Simulation summary

- Nb4 Pt1 (space group C2/m, #12): r²SCAN plasma frequency 4.78 eV, rms Fermi velocity 4.43 ×10⁵ m/s, resistivity times mean free path 10.2 ×10⁻¹⁶ Ω m², lowest plasma frequency 4.56 eV, highest plasma frequency 5.13 eV, resistivity times mean free path along best axis 8.87 ×10⁻¹⁶ Ω m²